Computed values

Crystal, Symmetry, Case, Method, Remark, Result
ZrNbW4, F-43m, "neutral W vacancy, 24-atom cell, from the pure elements", HSE06 hybrid DFT, doubtful: it includes the strain energy of another functional's geometry, defect formation energy 4.03 eV
tetragonal VNbTi, P4/nmm, "(110) surface plane, 4.5 Å thick film", GGA-PBEsol, -, surface energy 2.19 J/m2
orthorhombic Pb3SrS4, Cmmm, "Cl_S (next to 5 Pb and 1 Sr), 1 in every 16 substituted", MACE-MPA-0 (machine-learned potential), -, substitution energy -0.48 eV
monoclinic CrNbS5, P2_1/m, -, HISS, -, net moment 0.43 μB/atom